## Rh2SbSe8 (#2)
GGA-PBE results
remark: doubtful: the cell and its end members may not have kept one structure
energy of mixing from Rh3Se8 and Sb3Se8 in the R-3 structure: 28.69 meV/atom